{"formula": "AlBaSi2Zn", "sg": "I-4m2, tetragonal", "xc": "r²SCAN", "mean Bader charge (Ba) [e]": 1.17, "mean Bader charge (Zn) [e]": 0.05, "mean Bader charge (Al) [e]": 1.39, "mean Bader charge (Si) [e]": -1.31}
{"formula": "ordered CeBr2.5Cl0.5", "sg": "Pm, monoclinic", "xc": "r2SCAN+U", "mean Bader charge (Ce) [e]": 2.04, "mean Bader charge (Br) [e]": -0.67, "mean Bader charge (Cl) [e]": -0.73}
{"formula": "CaK2MgP2", "sg": "Ibam, orthorhombic", "xc": "r2SCAN+rVV10", "mean Bader charge (K) [e]": 0.75, "mean Bader charge (Ca) [e]": 1.35, "mean Bader charge (Mg) [e]": 1.58, "mean Bader charge (P) [e]": -2.22}
{"formula": "CdSb2F12", "sg": "P-1", "xc": "r2SCAN+rVV10", "mean Bader charge (Cd) [e]": 1.59, "mean Bader charge (Sb) [e]": 3.40, "mean Bader charge (F) [e]": -0.70}
{"formula": "AuSe3TlZr", "sg": "P2_1/m, monoclinic", "xc": "r2SCAN+rVV10", "mean Bader charge (Tl) [e]": 0.61, "mean Bader charge (Au) [e]": -0.14, "mean Bader charge (Zr) [e]": 2.01, "mean Bader charge (Se) [e]": -0.83}
{"formula": "Al8Pt3Sr2", "sg": "P4_2/nmc, tetragonal", "xc": "r²SCAN", "mean Bader charge (Sr) [e]": 1.29, "mean Bader charge (Pt) [e]": -4.30, "mean Bader charge (Al) [e]": 1.29}
{"formula": "Ni6RhPt5", "sg": "Immm", "xc": "r²SCAN", "mean Bader charge (Ni) [e]": 0.40, "mean Bader charge (Rh) [e]": -0.08, "mean Bader charge (Pt) [e]": -0.46}
{"formula": "Ge4La2PdRh", "sg": "Amm2, orthorhombic", "xc": "r²SCAN", "mean Bader charge (La) [e]": 1.56, "mean Bader charge (Rh) [e]": -0.91, "mean Bader charge (Pd) [e]": -0.85, "mean Bader charge (Ge) [e]": -0.34}
{"formula": "VFe2Ni", "sg": "R-3m", "xc": "r²SCAN", "mean Bader charge (V) [e]": 0.96, "mean Bader charge (Fe) [e]": -0.22, "mean Bader charge (Ni) [e]": -0.52}
{"formula": "C10H16CoN2O4S4", "sg": "P21/c", "xc": "r2SCAN+rVV10", "mean Bader charge (N) [e]": -0.73, "mean Bader charge (H) [e]": 0.13, "mean Bader charge (Co) [e]": 1.29, "mean Bader charge (C) [e]": 0.14, "mean Bader charge (O) [e]": -0.96, "mean Bader charge (S) [e]": 0.14}
{"formula": "Cr4MnTe8", "sg": "R-3m, rhombohedral", "xc": "r2SCAN+rVV10", "mean Bader charge (Mn) [e]": 0.98, "mean Bader charge (Cr) [e]": 0.97, "mean Bader charge (Te) [e]": -0.61}
{"formula": "MgSn2Y", "sg": "P4/mmm, tetragonal", "xc": "r²SCAN", "mean Bader charge (Y) [e]": 1.46, "mean Bader charge (Mg) [e]": 1.38, "mean Bader charge (Sn) [e]": -1.42}
{"formula": "FNa5O16Si4Tb4", "sg": "I-4, tetragonal", "xc": "r²SCAN", "mean Bader charge (Na) [e]": 0.89, "mean Bader charge (Tb) [e]": 2.25, "mean Bader charge (Si) [e]": 3.30, "mean Bader charge (O) [e]": -1.61, "mean Bader charge (F) [e]": -0.85}
{"formula": "CeLi2Rb2Te4", "sg": "C2/m, monoclinic", "xc": "r2SCAN+rVV10", "mean Bader charge (Rb) [e]": 0.79, "mean Bader charge (Li) [e]": 0.87, "mean Bader charge (Ce) [e]": 1.71, "mean Bader charge (Te) [e]": -1.26}
{"formula": "C18H20B2F6MnN12Sb", "sg": "P-1, triclinic", "xc": "r2SCAN+rVV10", "mean Bader charge (Mn) [e]": 1.63, "mean Bader charge (Sb) [e]": 3.39, "mean Bader charge (B) [e]": 2.19, "mean Bader charge (C) [e]": 0.30, "mean Bader charge (N) [e]": -0.94, "mean Bader charge (H) [e]": 0.04}
{"formula": "In5Sr", "sg": "P6/mmm, hexagonal", "xc": "r²SCAN", "mean Bader charge (Sr) [e]": 1.34, "mean Bader charge (In) [e]": -0.27}